DFT results

Task: estimate the r2SCAN result for ScFeSi [#139].
Answer: Bader volume averaged over Sc sites 11.5 Å3, Bader volume averaged over Fe sites 13.2 Å3 and Bader volume averaged over Si sites 22.7 Å3

Q: What does r2SCAN give for YScNiRu [#99]?
A: The first-neighbor distance r(Sc–Ru) is 2.75 Å, the first-neighbor distance r(Sc–Ni) is 2.77 Å and the first-neighbor distance r(Y–Ru) is 2.92 Å.

Q: What does r2SCAN give for Fe$_2$Ta$_{11}$Se$_8$ [#58]?
A: The electronic density of states N(E$_F$) with SO coupling is 0.41 per eV per atom.

Task: estimate the HSE06 result for Ag$_2$CdMnBr$_6$ [#146].
Answer: calculated energy band gap 2.79 eV